First-principles data

| formula | space group | method | ΔH<sub>mix</sub> relative to Ca<sub>6</sub>SeTe<sub>5</sub> (C2/m) and Ca<sub>6</sub>SeS<sub>5</sub> (C2/m) [meV per atom] |
|---|---|---|---|
| Ca6 S3 Se1 Te2 | C2 | HSE | 47.30 |